Computed values

TaWAu, film, in (100) orientation,, approximately 8 Å thick, with Pt on the outermost Au sites
functional: HSE06
work function: 4.19 eV

CaCuAl (100) (Pnma), film thickness 3.5 Å
functional: r2SCAN
work function: 3.08 eV

TiTaAl, (10-10) film, about 8 Å thick, with In for the outermost Al
functional: WC
work function: 4.13 eV

Rh6CuAl5 (010) (Cmmm), film thickness 12.6 Å
functional: PBEsol
work function: 4.91 eV

Zn3In, film, in (001) orientation,, approximately 8 Å thick, with Cd on the outermost In sites
functional: LDA
work function: 4.46 eV

Ba3Pd2Zn4 (110) (C2/m), film thickness 8.3 Å
functional: LDA
work function: 2.42 eV

V3Mo3Sb2 (10-10) (R32), film thickness 10.1 Å
functional: HSE06
work function: 4.11 eV

Zr2TiNbN4 (110) (P4mm), film thickness 11.1 Å
functional: r²SCAN+SOC
work function: 2.44 eV

NbCr (110) (Pm-3m), film thickness 6.5 Å
functional: PBEsol
work function: 4.65 eV

Sc2SbS (R3m), (11-20) surface, 9.3 Å film
functional: LDA
work function: 4.16 eV

BaCaSb (P4/nmm), (100) surface, 12.3 Å film
functional: r2SCAN
work function: 2.66 eV

BaMn2Bi2 (100) (I4/mmm), film thickness 4.5 Å
functional: HSE06
remark: not the ground state; doubtful
work function: 3.61 eV